1. Fr9BiSb2 (Immm): HSE06 Fr3Bi–Fr3Sb mixing energy (Fm-3m endmembers as reference) 0.272 meV/atom